With HSE06 + transition-state theory with r2SCAN prefactors, we obtain for an O vacancy holding one H in amorphous InGaZnO4 (cooled at 3 K/ps) (mean over sites) (remark: a learned potential made the glass; not checked against measurements; in r2SCAN it would probably ionise first at some sites) a log10 rate constant (s⁻¹) at 100 °C for M–H → M′–H transfer over the lowest barrier, q = +1 of -9.7, a log10 rate constant (s⁻¹) at 250 °C for M–H → M′–H transfer over the lowest barrier, q = +1 of -3.0 and a log10 rate constant (s⁻¹) at 400 °C for M–H → M′–H transfer over the lowest barrier, q = +1 of 0.7.
Calculations on H_i in a-In-Zn-O (In:Zn = 1:2) (site average) with DD-PBE0 + transition-state theory with r2SCAN prefactors (remark: a learned potential made the glass; not checked against measurements; in r2SCAN it would probably ionise first at some sites; a larger cell would probably lower r2SCAN's barrier at some sites) yield a log10 rate constant (s⁻¹) at 100 °C for M–H → M′–H transfer over the lowest barrier, q = -1 of 3.8, a log10 rate constant (s⁻¹) at 250 °C for M–H → M′–H transfer over the lowest barrier, q = -1 of 6.4 and a log10 rate constant (s⁻¹) at 400 °C for M–H → M′–H transfer over the lowest barrier, q = -1 of 7.9.
With HSE06 + transition-state theory with r2SCAN prefactors, we obtain for V_O in a-In-Ga-Zn-O (In:Ga:Zn = 1:1:2) (site average) (remark: a learned potential made the glass; not checked against measurements) a common logarithm of the vacancy jump frequency in s⁻¹ over the lowest barrier, charge state +2, at 100 °C of 3.8, a common logarithm of the vacancy jump frequency in s⁻¹ over the lowest barrier, charge state +2, at 250 °C of 6.5 and a common logarithm of the vacancy jump frequency in s⁻¹ over the lowest barrier, charge state +2, at 400 °C of 8.0.
Calculations on a substitutional H on an O site in amorphous indium gallium oxide (In/Ga = 1/5) (site average) with HISS + transition-state theory with r2SCAN prefactors (remark: a learned potential made the glass; not checked against measurements) yield a log10(k/s⁻¹) for the lowest-barrier M–H → hydroxyl conversion at 100 °C, q = +1 of -6.8, a log10(k/s⁻¹) for the lowest-barrier M–H → hydroxyl conversion at 250 °C, q = +1 of -1.1 and a log10(k/s⁻¹) for the lowest-barrier M–H → hydroxyl conversion at 400 °C, q = +1 of 2.1.
Calculations on a substitutional H on an O site in amorphous gallium zinc oxide (Ga/Zn = 1/1) (site average) with HSE06 (relaxed in HSE06) + transition-state theory with r2SCAN prefactors (remark: a learned potential made the glass; not checked against measurements) yield a log10 rate constant (s⁻¹) at 100 °C for M–H → M′–H transfer over the lowest barrier, q = +1 of -11.9, a log10 rate constant (s⁻¹) at 250 °C for M–H → M′–H transfer over the lowest barrier, q = +1 of -4.7 and a log10 rate constant (s⁻¹) at 400 °C for M–H → M′–H transfer over the lowest barrier, q = +1 of -0.7.
With HISS + transition-state theory with r2SCAN prefactors, we obtain for an interstitial H2 molecule in amorphous In-Ga-Zn oxide (In:Ga:Zn = 5:1:3) (mean over sites beside voids) (remark: a learned potential made the glass; not checked against measurements) a log10 of the lowest-barrier hop rate per second, H$_{2}$ → H on metal + hydroxyl, charge 0, 100 °C of 5.8, a log10 of the lowest-barrier hop rate per second, H$_{2}$ → H on metal + hydroxyl, charge 0, 250 °C of 7.6 and a log10 of the lowest-barrier hop rate per second, H$_{2}$ → H on metal + hydroxyl, charge 0, 400 °C of 8.6.
With DD-PBE0 + transition-state theory with r2SCAN prefactors, we obtain for hydrogen interstitial (H_i) in a-In-Ga-Zn-O with In:Ga:Zn = 1:3:2 (site average) (remark: a learned potential made the glass; not checked against measurements) a common logarithm of the proton jump frequency in s⁻¹ from one O to another over the lowest barrier, charge state +1, at 100 °C of 4.5, a common logarithm of the proton jump frequency in s⁻¹ from one O to another over the lowest barrier, charge state +1, at 250 °C of 6.9 and a common logarithm of the proton jump frequency in s⁻¹ from one O to another over the lowest barrier, charge state +1, at 400 °C of 8.2.
With HISS + transition-state theory with r2SCAN prefactors, we obtain for an O vacancy holding two H in amorphous Ga-Zn oxide (Ga:Zn = 2:1) (mean over sites) (remark: a learned potential made the glass; not checked against measurements) a log10 hop frequency per second over the lowest barrier taking two H bonded to metals to one H bonded to a metal plus a hydroxyl, charge 0, 100 °C of -12.1, a log10 hop frequency per second over the lowest barrier taking two H bonded to metals to one H bonded to a metal plus a hydroxyl, charge 0, 250 °C of -4.8 and a log10 hop frequency per second over the lowest barrier taking two H bonded to metals to one H bonded to a metal plus a hydroxyl, charge 0, 400 °C of -0.7.
With HSE06 (relaxed in HSE06) + transition-state theory with r2SCAN prefactors, we obtain for interstitial H in amorphous In-Ga-Zn oxide (In:Ga:Zn = 2:1:3) (mean over sites) (remark: a learned potential made the glass; not checked against measurements; only 10 of 28 sites gave a value; in r2SCAN it would probably ionise first at some sites; a larger cell would probably lower r2SCAN's barrier at most sites) a log10(k/s⁻¹) for the lowest-barrier M–H → hydroxyl conversion at 100 °C, q = -1 of 0.4, a log10(k/s⁻¹) for the lowest-barrier M–H → hydroxyl conversion at 250 °C, q = -1 of 4.1 and a log10(k/s⁻¹) for the lowest-barrier M–H → hydroxyl conversion at 400 °C, q = -1 of 6.1.
With HISS + transition-state theory with r2SCAN prefactors, we obtain for V_OH defect (one H inside an O vacancy) in a-In-Ga-Zn-O with In:Ga:Zn = 5:1:6 (site average) (remark: a learned potential made the glass; not checked against measurements; in r2SCAN it would probably ionise first at some sites) a log10 rate constant (s⁻¹) at 100 °C for M–H → M′–H transfer over the lowest barrier, q = +1 of -6.2, a log10 rate constant (s⁻¹) at 250 °C for M–H → M′–H transfer over the lowest barrier, q = +1 of -0.7 and a log10 rate constant (s⁻¹) at 400 °C for M–H → M′–H transfer over the lowest barrier, q = +1 of 2.3.
With HSE06 + transition-state theory with r2SCAN prefactors, we obtain for two H trapped at one O vacancy in amorphous In–Ga–Zn–O with an In:Ga:Zn cation ratio of 2:1:2 (site average) (remark: a learned potential made the glass; not checked against measurements; a larger cell would probably lower r2SCAN's barrier at some sites) a log10 hop frequency per second over the lowest barrier taking two H bonded to metals to H$_{2}$, charge 0, 100 °C of -7.2, a log10 hop frequency per second over the lowest barrier taking two H bonded to metals to H$_{2}$, charge 0, 250 °C of -1.3 and a log10 hop frequency per second over the lowest barrier taking two H bonded to metals to H$_{2}$, charge 0, 400 °C of 2.0.
Calculations on two H trapped at one O vacancy in amorphous In–Ga–Zn–O with an In:Ga:Zn cation ratio of 4:2:3 (site average) with HISS + transition-state theory with r2SCAN prefactors (remark: a learned potential made the glass; not checked against measurements; in r2SCAN it would probably ionise first at some sites; a larger cell would probably lower r2SCAN's barrier at most sites) yield a log10 hop frequency per second over the lowest barrier taking two H bonded to metals to H$_{2}$, charge 0, 100 °C of -8.6, a log10 hop frequency per second over the lowest barrier taking two H bonded to metals to H$_{2}$, charge 0, 250 °C of -2.3 and a log10 hop frequency per second over the lowest barrier taking two H bonded to metals to H$_{2}$, charge 0, 400 °C of 1.3.
Calculations on an intact H$_{2}$ molecule in the interstitial space of amorphous In–Ga–Zn oxide (In/Ga/Zn = 2/3/1) (averaged over sites neighbouring voids) with HSE06 + transition-state theory with r2SCAN prefactors (remark: a learned potential made the glass; not checked against measurements) yield a log10 of the lowest-barrier hop rate per second for H$_{2}$ migration, charge 0, at 100 °C of -1.2, a log10 of the lowest-barrier hop rate per second for H$_{2}$ migration, charge 0, at 250 °C of 2.7 and a log10 of the lowest-barrier hop rate per second for H$_{2}$ migration, charge 0, at 400 °C of 4.9.
With HSE06 (relaxed in HSE06) + transition-state theory with r2SCAN prefactors, we obtain for an intact H$_{2}$ molecule in the interstitial space of amorphous In–Ga–Zn oxide (In/Ga/Zn = 1/3/6) (averaged over sites neighbouring voids) (remark: a learned potential made the glass; not checked against measurements) a log10 of the lowest-barrier hop rate per second, H$_{2}$ → H on metal + hydroxyl, charge 0, 100 °C of 5.5, a log10 of the lowest-barrier hop rate per second, H$_{2}$ → H on metal + hydroxyl, charge 0, 250 °C of 7.2 and a log10 of the lowest-barrier hop rate per second, H$_{2}$ → H on metal + hydroxyl, charge 0, 400 °C of 8.1.
With DD-PBE0 + transition-state theory with r2SCAN prefactors, we obtain for interstitial H in amorphous In-Ga oxide (In:Ga = 1:1) (mean over sites) (remark: a learned potential made the glass; not checked against measurements) a common logarithm of the proton jump frequency in s⁻¹ from one O to another over the lowest barrier, charge state +1, at 100 °C of 4.2, a common logarithm of the proton jump frequency in s⁻¹ from one O to another over the lowest barrier, charge state +1, at 250 °C of 6.6 and a common logarithm of the proton jump frequency in s⁻¹ from one O to another over the lowest barrier, charge state +1, at 400 °C of 7.9.
Calculations on interstitial H in amorphous In-Ga-Zn oxide (In:Ga:Zn = 3:1:2) (mean over sites) with HSE06 + transition-state theory with r2SCAN prefactors (remark: a learned potential made the glass; not checked against measurements; in r2SCAN it would probably ionise first at some sites) yield a log10 rate constant (s⁻¹) at 100 °C for M–H → M′–H transfer over the lowest barrier, q = -1 of 2.0, a log10 rate constant (s⁻¹) at 250 °C for M–H → M′–H transfer over the lowest barrier, q = -1 of 5.2 and a log10 rate constant (s⁻¹) at 400 °C for M–H → M′–H transfer over the lowest barrier, q = -1 of 7.0.
Calculations on an interstitial H2 molecule in amorphous In-Ga oxide (In:Ga = 1:2) (mean over sites beside voids) with HISS + transition-state theory with r2SCAN prefactors (remark: a learned potential made the glass; not checked against measurements) yield a log10 of the lowest-barrier hop rate per second for H$_{2}$ migration, charge 0, at 100 °C of -2.0, a log10 of the lowest-barrier hop rate per second for H$_{2}$ migration, charge 0, at 250 °C of 2.1 and a log10 of the lowest-barrier hop rate per second for H$_{2}$ migration, charge 0, at 400 °C of 4.4.
With HSE06 (relaxed in HSE06) + transition-state theory with r2SCAN prefactors, we obtain for hydrogen interstitial (H_i) in a-In-Ga-Zn-O with In:Ga:Zn = 3:2:1 (site average) (remark: a learned potential made the glass; not checked against measurements; only 14 of 32 sites gave a value; in r2SCAN it would probably ionise first at some sites; a larger cell would probably lower r2SCAN's barrier at some sites) a log10(k/s⁻¹) for the lowest-barrier M–H → hydroxyl conversion at 100 °C, q = -1 of 1.7, a log10(k/s⁻¹) for the lowest-barrier M–H → hydroxyl conversion at 250 °C, q = -1 of 4.9 and a log10(k/s⁻¹) for the lowest-barrier M–H → hydroxyl conversion at 400 °C, q = -1 of 6.8.
With DD-PBE0 + transition-state theory with r2SCAN prefactors, we obtain for V_O in a-Ga-Zn-O (Ga:Zn = 1:5) (site average) (remark: a learned potential made the glass; not checked against measurements; in r2SCAN it would probably ionise first at most sites; a larger cell would probably lower r2SCAN's barrier at most sites) a common logarithm of the vacancy jump frequency in s⁻¹ over the lowest barrier, charge state 0, at 100 °C of -9.9, a common logarithm of the vacancy jump frequency in s⁻¹ over the lowest barrier, charge state 0, at 250 °C of -3.1 and a common logarithm of the vacancy jump frequency in s⁻¹ over the lowest barrier, charge state 0, at 400 °C of 0.6.
With DD-PBE0 + transition-state theory with r2SCAN prefactors, we obtain for two H trapped at one O vacancy in amorphous In–Ga–Zn–O with an In:Ga:Zn cation ratio of 1:2:1 (site average) (remark: a learned potential made the glass; not checked against measurements) a log10 hop frequency per second over the lowest barrier taking two H bonded to metals to one H bonded to a metal plus a hydroxyl, charge 0, 100 °C of -2.2, a log10 hop frequency per second over the lowest barrier taking two H bonded to metals to one H bonded to a metal plus a hydroxyl, charge 0, 250 °C of 2.1 and a log10 hop frequency per second over the lowest barrier taking two H bonded to metals to one H bonded to a metal plus a hydroxyl, charge 0, 400 °C of 4.5.
With HSE06 (relaxed in HSE06) + transition-state theory with r2SCAN prefactors, we obtain for V_O in a-Ga$_{2}$O$_{3}$ (site average) (remark: a learned potential made the glass; not checked against measurements; in r2SCAN it would probably ionise first at most sites; a larger cell would probably lower r2SCAN's barrier at most sites) a common logarithm of the vacancy jump frequency in s⁻¹ over the lowest barrier, charge state 0, at 100 °C of -11.7, a common logarithm of the vacancy jump frequency in s⁻¹ over the lowest barrier, charge state 0, at 250 °C of -4.4 and a common logarithm of the vacancy jump frequency in s⁻¹ over the lowest barrier, charge state 0, at 400 °C of -0.4.
With DD-PBE0 + transition-state theory with r2SCAN prefactors, we obtain for an O vacancy holding two H in amorphous In-Zn oxide (In:Zn = 1:5) (mean over sites) (remark: a learned potential made the glass; not checked against measurements; in r2SCAN it would probably ionise first at some sites; a larger cell would probably lower r2SCAN's barrier at most sites) a log10 hop frequency per second over the lowest barrier taking two H bonded to metals to H$_{2}$, charge 0, 100 °C of -4.6, a log10 hop frequency per second over the lowest barrier taking two H bonded to metals to H$_{2}$, charge 0, 250 °C of 0.7 and a log10 hop frequency per second over the lowest barrier taking two H bonded to metals to H$_{2}$, charge 0, 400 °C of 3.6.
Calculations on an interstitial H2 molecule in amorphous In-Ga-Zn oxide (In:Ga:Zn = 10:1:1) (mean over sites beside voids) with r2SCAN + transition-state theory (remark: a learned potential made the glass; not checked against measurements) yield a log10 of the lowest-barrier hop rate per second for H$_{2}$ migration, charge 0, at 100 °C of -2.7, a log10 of the lowest-barrier hop rate per second for H$_{2}$ migration, charge 0, at 250 °C of 1.6 and a log10 of the lowest-barrier hop rate per second for H$_{2}$ migration, charge 0, at 400 °C of 4.0.
Calculations on a-In$_{2}$O$_{3}$:H_i (site average) with HSE06 (relaxed in HSE06) + transition-state theory with r2SCAN prefactors (remark: a learned potential made the glass; not checked against measurements) yield a common logarithm of the proton jump frequency in s⁻¹ from one O to another over the lowest barrier, charge state +1, at 100 °C of 6.5, a common logarithm of the proton jump frequency in s⁻¹ from one O to another over the lowest barrier, charge state +1, at 250 °C of 8.3 and a common logarithm of the proton jump frequency in s⁻¹ from one O to another over the lowest barrier, charge state +1, at 400 °C of 9.3.